DFT results

Calculations on the gas-phase dissociative ionization e⁻ + Zn(iBu) → Zn + iBu⁺ (rearranged) + 2 e⁻ with CCSD(T)//ωB97X-D3(BJ) (remark: not checked against measurements) yield a thermodynamic energy threshold E_thr at 0 K of 7.24 eV.
Calculations on the gas-phase dissociative electron attachment e⁻ + SnMe3(OSiH3) → SnMe2(OSiH3) + CH3⁻ with PBE0-D3(BJ)//ωB97X-D3(BJ) (remark: not checked against measurements) yield a thermodynamic energy threshold E_thr at 0 K of 2.94 eV.
Calculations on the gas-phase dissociative electron attachment e⁻ + CuCp(PH3) → Cu(PH3)⁻ (as loosely held pieces) + Cp with PBE0-D3(BJ)//ωB97X-D3(BJ) (remark: not checked against measurements) yield a thermodynamic energy threshold E_thr at 0 K of 2.68 eV.
With B2GP-PLYP-D3(BJ)//ωB97X-D3(BJ), we obtain for the gas-phase ion-pair formation e⁻ + BCl(OiPr) → B(OiPr)⁺ + Cl⁻ + e⁻ (remark: not checked against measurements) a thermodynamic energy threshold E_thr at 0 K of 8.07 eV.
Calculations on the ionizing electron–MoBr(CO)3 collision producing MoBr(CO)2 + CO⁺ + 2e in the gas phase with CCSD(T)//ωB97X-D3(BJ) (remark: not checked against measurements; a ground state's spin is unsure) yield a thermodynamic energy threshold E_thr at 0 K of 15.86 eV.
Calculations on the gas-phase dissociative electron attachment e⁻ + CoF2 → CoF + F⁻ with r²SCAN-D4//ωB97X-D3(BJ) (remark: not checked against measurements; a ground state's spin is unsure) yield a thermodynamic energy threshold E_thr at 0 K of 2.03 eV.
Calculations on dissociative electron ionisation of an isolated SFCl molecule giving neutral SF, Cl⁺ and 2 outgoing electrons with CCSD(T)//ωB97X-D3(BJ) (remark: not checked against measurements) yield a thermodynamic energy threshold E_thr at 0 K of 15.64 eV.
With r²SCAN-D4//ωB97X-D3(BJ), we obtain for the gas-phase dissociative ionization e⁻ + NiCpF → NiCp + F⁺ + 2 e⁻ (remark: not checked against measurements) a thermodynamic energy threshold E_thr at 0 K of 23.06 eV.
Calculations on the gas-phase dissociative ionization e⁻ + TiCp(NH2)3 → TiCp(NH2)2 + NH2⁺ + 2 e⁻ with ωB97M-V//ωB97X-D3(BJ) (remark: not checked against measurements) yield a thermodynamic energy threshold E_thr at 0 K of 14.11 eV.
With ωB97M-V//ωB97X-D3(BJ), we obtain for the electron-impact fragmentation of Co(SiH3)(CO) gas into the anion Co(SiH3)⁻ and the cation CO⁺ (remark: not checked against measurements; the double hybrid and the other functionals disagree; a ground state's spin is unsure) a thermodynamic energy threshold E_thr at 0 K of 14.60 eV.
Calculations on the gas-phase dissociative ionization e⁻ + PEt → P⁺ + C2H5 + 2 e⁻ with PBE0-D3(BJ)//ωB97X-D3(BJ) (remark: not checked against measurements) yield a thermodynamic energy threshold E_thr at 0 K of 13.17 eV.
Calculations on the gas-phase dissociative ionization e⁻ + AuMe(PF3) → AuMe⁺ + PF3 + 2 e⁻ with ωB97M-V//ωB97X-D3(BJ) (remark: not checked against measurements) yield a thermodynamic energy threshold E_thr at 0 K of 10.63 eV.
With B2GP-PLYP-D3(BJ)//ωB97X-D3(BJ), we obtain for the gas-phase dissociative electron attachment e⁻ + SiCl2(NMe2) → SiCl2 + NMe2⁻ (remark: not checked against measurements) a thermodynamic energy threshold E_thr at 0 K of 1.87 eV.
With CCSD(T)//ωB97X-D3(BJ), we obtain for the EI fragmentation of gaseous Rh(SiH3) to Rh⁺ (Rh(SiH3) + e⁻ → Rh⁺ + SiH3 + 2e⁻) (remark: not checked against measurements; an atom's spin-orbit lowering may be too small) a thermodynamic energy threshold E_thr at 0 K of 10.28 eV.
Calculations on the gas-phase EI fragmentation PbOF2 + e⁻ → [PbF2]⁺ + O + 2e⁻ with CCSD(T)//ωB97X-D3(BJ) (remark: not checked against measurements) yield a thermodynamic energy threshold E_thr at 0 K of 12.17 eV.
With ωB97M-V//ωB97X-D3(BJ), we obtain for the gas-phase dissociative ionization e⁻ + GaCl2(OMe) → GaCl(OMe) + Cl⁺ + 2 e⁻ (remark: not checked against measurements) a thermodynamic energy threshold E_thr at 0 K of 17.18 eV.
Calculations on the gas-phase ion-pair formation e⁻ + SnMe2(iPr) → SnMe2⁻ + iPr⁺ + e⁻ with r²SCAN-D4//ωB97X-D3(BJ) (remark: not checked against measurements) yield a thermodynamic energy threshold E_thr at 0 K of 7.79 eV.
Calculations on the gas-phase dissociative ionization e⁻ + Lu(OH)2 → Lu(OH)⁺ + OH + 2 e⁻ with ωB97M-V//ωB97X-D3(BJ) (remark: not checked against measurements) yield a thermodynamic energy threshold E_thr at 0 K of 11.13 eV.
With B2GP-PLYP-D3(BJ)//ωB97X-D3(BJ), we obtain for the gas-phase dissociative ionization e⁻ + Ti(MeCp)Br3 → TiBr3 + MeCp⁺ + 2 e⁻ (remark: not checked against measurements; a ground state's spin is unsure) a thermodynamic energy threshold E_thr at 0 K of 11.59 eV.
Calculations on the ionizing electron–Fe(C4H6)(CO)3 collision producing Fe(C4H6)(CO)2 + CO⁺ + 2e in the gas phase (ligand: butadiene) with r²SCAN-D4//ωB97X-D3(BJ) (remark: not checked against measurements; the double hybrid and the other functionals disagree; a ground state's spin is unsure) yield a thermodynamic energy threshold E_thr at 0 K of 16.04 eV.
Calculations on the gas-phase dissociative electron attachment e⁻ + NiH(dmap) → NiH + dmap⁻ (dmap: 1-dimethylamino-2-propoxo) with PBE0-D3(BJ)//ωB97X-D3(BJ) (remark: not checked against measurements) yield a thermodynamic energy threshold E_thr at 0 K of 1.92 eV.
Calculations on the WF3Cl2⁻ + Cl dissociation channel of electron attachment to an isolated WF3Cl3 molecule with ωB97M-V//ωB97X-D3(BJ) (remark: not checked against measurements) yield a thermodynamic energy threshold E_thr at 0 K of -0.64 eV.
With r²SCAN-D4//ωB97X-D3(BJ), we obtain for the gas-phase dissociative electron attachment e⁻ + SnCl3(OSiMe3) → SnCl3⁻ + OSiMe3 (remark: not checked against measurements) a thermodynamic energy threshold E_thr at 0 K of -0.35 eV.
With ωB97M-V//ωB97X-D3(BJ), we obtain for the gas-phase dissociative electron attachment e⁻ + TaClBr → TaBr⁻ + Cl (remark: not checked against measurements; includes a large, rough spin-orbit shift; a ground state's spin is unsure) a thermodynamic energy threshold E_thr at 0 K of 3.67 eV.